Calculated properties

Mo2C (space group Pbcn), ζ-Fe2N-type structure, axes a < c < b, in tension along [001], other stresses relaxed by GGA-PBEsol (remark: the same calculation in r2SCAN missed its lab check; in r2SCAN an instability sets in before the peak) => ideal tensile strength (ITS, first local maximum in true stress) 39.5 GPa
Cu (space group Fm-3m), ordered alloy with Se on 1 of 16 Cu sites, neutral Cu15Se cell of symmetry Im-3m, in tension along [110], other stresses relaxed by RPBE (remark: not checked against measurements; earlier instabilities weren't tested) => ideal tensile strength (ITS, first local maximum in true stress) 3.62 GPa, ε$_{eng}$ at peak tensile stress 8.1 %, solute-induced relative change in the host's ideal strength in tension -18.2 %
TiAl (space group No. 123), L10 structure, under a constant hydrostatic tension of 2 GPa, in tension along [001], other stresses relaxed, stress and strain counted from the hydrostatic state by RPBE (remark: not checked against measurements; in r2SCAN an instability sets in before the peak) => ideal tensile strength (ITS, first local maximum in true stress) 24.3 GPa, ε$_{eng}$ at peak tensile stress 35 %
W (space group No. 229), ordered alloy formed by replacing 1 out of every 16 W atoms with Sn, neutral W15Sn cell of symmetry Pm-3m, in tension along [100], other stresses relaxed by RPBE (remark: not checked against measurements; earlier instabilities weren't tested) => ideal tensile strength (ITS, first local maximum in true stress) 20.7 GPa, ε$_{eng}$ at peak tensile stress 15 %, solute-induced relative change in the host's ideal strength in tension -24.5 %
ZrO2 (space group P42/nmc), tetragonal structure, in tension along [110], other stresses relaxed by GGA-PBEsol (remark: the same calculation in r2SCAN missed its lab check; in r2SCAN an instability sets in before the peak) => ideal tensile strength (ITS, first local maximum in true stress) 94.2 GPa
AlN (space group No. 186), ordered alloy formed by replacing 1 out of every 8 Al atoms with Sn, wurtzite structure, neutral Al7SnN8 cell of symmetry Cm, in tension along [0001], other stresses relaxed by HSE06 on r2SCAN geometries (remark: not checked against measurements; the cell distorts with no load, and only one orientation of that was followed; earlier instabilities weren't tested) => ideal tensile strength (ITS) estimate at the critical strain from r2SCAN 29.6 GPa
ZrN (space group No. 225), under a constant hydrostatic pressure of 8 GPa, in tension along [100], other stresses relaxed, stress and strain counted from the hydrostatic state by r²SCAN (remark: not checked against measurements; in r2SCAN an instability sets in before the peak) => ideal tensile strength (ITS, first local maximum in true stress) 36.2 GPa, ε$_{eng}$ at peak tensile stress 13.4 %
perfect crystal of hcp Ru, pulled normal to (11-21) at 0 K with the lateral lattice held and no shear, in its smallest cell, which allows no slip by r²SCAN (remark: not checked against measurements) => σ$_{ideal}$ (peak normal tensile stress) 47.7 GPa
Pb substituting for Al at the Σ7 (321)[-111] symmetric tilt grain boundary in fcc Al, one Pb atom per 0.30 nm² of boundary, pulled along its normal at 0 K with the lateral lattice held, 52-site bicrystal 4.9 Å across at its narrowest with boundaries 14 Å apart by RPBE (remark: not checked against measurements; a rearranged structure's, as its atoms slid first; usually a few % past an instability) => σ$_{ideal}$ (peak normal tensile stress) 5.6 GPa